At the HSE12 level, W replacing Ti (WTi) (site 1 of 2) in gamma-Ti3O5 (dopant: W, 16.7%) (remark: doubtful: a missing or small moment may come from starting with too little spin, or none) shows a N(E) within ~0.4 eV of EF of 0.027 states/eV per atom.

At the LDA level, WRu3Si2 (P4/mmm) shows an elastic constant C33 of 497.7 GPa, an elastic constant C44 of 127.7 GPa and a Hill-averaged Poisson ratio of 0.300.